Calculated properties

## wurtzite AlN (P63mc), Ge on Al's site next to Zr on Al's site, charge -1, spin 1/2, about Cs symmetry, nucleus: Al with 4 N at 1.88 to 1.90 Å, 5.3 Å from the atom with the most spin, mean of 2 alike
DD-PBE0 on HSE06 geometries results
quadrupole coupling eQVzz/h of ²⁷Al: 1.58 MHz
net spin on the atom (in its Voronoi cell): 0.003 electrons